First-principles data

With HSE06-D3(BJ)//r²SCAN+rVV10, we obtain for the reaction MoCl5 → MoCl4* + Cl* at a full inhibitor layer of acetylacetone (enol) (bound by Hacac + OH* → C5H7O2* + H2O; 3.3 per nm²) on amorphous HfO2 with 6.7 OH per nm² (1.19 nm² cell) (remark: not checked against measurements; one patch of a glass that a learned potential made; the top may be a constrained point on the way into the layer; the top of the way in, as none of the reaction's own was located) a transition-state level, with the zero of energy at the separated reactants of 1.16 eV and an inhibitor-induced shift in transition-state energy (inhibited minus uninhibited surface, each at its best site) of 4.05 eV.